crystal, space group, method, result
monoclinic LiNpCl6, "C2/m, monoclinic", r2SCAN+rVV10, n(Np 6d) per atom summed over filled states 2.4; n(Np 5f) per atom summed over filled states 3.8; centroid of the occupied Np 5f PDOS (E_VBM = 0) -1.26 eV; n(Cl 3p) per atom summed over filled states 5.3; centroid of the occupied Cl 3p PDOS (E_VBM = 0) -2.08 eV
monoclinic SrSbF, "P21/m, monoclinic", r2SCAN+rVV10, ρλ figure of merit along the worst transport axis 701 ×10⁻¹⁶ Ω m²
tetragonal Sr2Rh4SnBi3, "P-4m2, tetragonal", DFT-r2SCAN, electric field gradient (EFG) Vzz at strontium nuclei -0.83 ×10²¹ V/m²; asymmetry parameter of the electric field gradient at Sr 0.26; magnitude of e²qQ/h at the Sr site 6.14 MHz; highest-frequency Sr NQR line 1.02 MHz; electric field gradient (EFG) Vzz at tin nuclei -13.3 ×10²¹ V/m²; asymmetry parameter of the electric field gradient at Sn 0.00
monoclinic Sr2IrZn2, "C2/m, monoclinic", DFT-r2SCAN, Re εr at 633 nm wavelength -0.85; imaginary dielectric function ε2(633 nm) 13